According to r2SCAN, a neutral nickel-on-silicon antisite in Mg2Ni3Si Laves phase (supercell size: 24 atoms) has a mean radial displacement of the defect's first coordination shell (positive outward) of 0.051 Å and a largest atomic shift in the host crystal of 0.082 Å.